Computed values

According to r2SCAN, monoclinic NaPuO4 (P21/c) has a me* along c of 2.2 m_e and a conduction-band effective mass along b of 2.7 m_e.

At the r2SCAN level, rhombohedral RaSrO2 (R-3m) shows an enthalpy of formation of -2.70 eV per atom.

According to r2SCAN+rVV10, trigonal CsNaZrCl6 (P-31c) has a Cs 5p orbital occupancy per atom of 6.0, an occupied Cs 5p band center relative to the valence band maximum of -5.61 eV, a Zr 4d orbital occupancy per atom of 2.3, a Cl 3p orbital occupancy per atom of 5.5 and an occupied Cl 3p band center relative to the valence band maximum of -1.02 eV.

At the r2SCAN level, trigonal CsRbSeO3 (P-3m1) shows a shortest Se–O bond length of 1.70 Å, a shortest Rb–O bond length of 2.81 Å and a shortest Cs–O bond length of 3.29 Å.